* ordered ZnSi<sub>0.5</sub>Ge<sub>0.5</sub>As<sub>2</sub> in Ama2: MGGAC theoretical energy band gap 0.00 eV
* GaIn<sub>2</sub>P<sub>2</sub>Sb in Cm: DFT-r2SCAN theoretical energy band gap 0.72 eV
* MoNbHf<sub>4</sub>C<sub>5</sub>N in P1: HISS+SOC theoretical energy band gap 0.00 eV
* ZrPtSe2Te2 in Cm, sheet, 2 layers: HSEsol theoretical energy band gap 0.48 eV
* TlSmS<sub>2</sub> (11-20) surface in R-3m, film thickness 6.1 Å: DFT-PBEsol theoretical energy band gap 0.00 eV
* Pt2AuZn6 in C2/m, (010) surface, 3.8 Å film: HSE12s theoretical energy band gap 0.00 eV
* AgCo2NiF8, (010) film, about 10 Å thick (on the ordered crystal's own axes), with Cl for the outermost F: DFT-HSE06 theoretical energy band gap 0.00 eV
* Co<sub>2</sub>TaB<sub>4</sub> (010) surface in Immm, film thickness 7.8 Å: DFT-HSE06 theoretical energy band gap 0.00 eV
* WV<sub>2</sub>Si<sub>2</sub> (100) surface in P4/mbm, film thickness 19.3 Å: DFT-HSE06 theoretical energy band gap 0.00 eV
* In<sub>3</sub>AsSSe<sub>2</sub> (100) surface in Pmn2<sub>1</sub>, film thickness 8.2 Å: DFT-HSE06 theoretical energy band gap 1.95 eV
* Zn<sub>3</sub>Ni<sub>4</sub>Mn<sub>2</sub> (001) surface in C2/m, film thickness 22.1 Å: DFT-HSE06 theoretical energy band gap 0.00 eV
* TaScO<sub>4</sub> in P2<sub>1</sub>: DFT-PBEsol theoretical energy band gap 3.12 eV
* SnPbSSe in Pm, freestanding sheet, N = 2 layers: DFT-HSE06 theoretical energy band gap 0.36 eV
* Nb2W in I4/mmm, (001) surface, 4.9 Å film: DFT (LDA) theoretical energy band gap 0.00 eV
* Zr<sub>2</sub>Hf<sub>2</sub>SiC<sub>2</sub> in Cmcm: DFT-HSE06 theoretical energy band gap 0.00 eV
* Nb<sub>2</sub>HfCN<sub>2</sub> (110) surface in I4mm, film thickness 8.9 Å: DFT-HSE06 theoretical energy band gap 0.00 eV
* CoFe<sub>3</sub>Mn (110) surface in Imm2, film thickness 6.0 Å: mBEEF theoretical energy band gap 0.00 eV
* Bi<sub>2</sub>HgSn<sub>2</sub> in P-1: DFT-HSE06 theoretical energy band gap 0.00 eV
* Zn<sub>2</sub>Fe in I4<sub>1</sub>/amd: HSEsol theoretical energy band gap 0.00 eV
* Ga<sub>5</sub>Cu<sub>2</sub>Ba (010) surface in Immm, film thickness 7.1 Å: DFT-HSE06 theoretical energy band gap 0.00 eV
* TaAs<sub>2</sub> in I4/mmm: DFT-HSE06 theoretical energy band gap 0.00 eV
* AlAgPdHf (110) surface in F-43m, film thickness 9.1 Å: DFT-HSE06 theoretical energy band gap 0.00 eV
* HgCs<sub>4</sub>P<sub>2</sub> (11-20) surface in R-3m, film thickness 6.1 Å: DFT-HSE06 theoretical energy band gap 0.83 eV
* PbGa<sub>3</sub>Pt<sub>2</sub>Ba<sub>2</sub> in P1: DFT-r2SCAN theoretical energy band gap 0.00 eV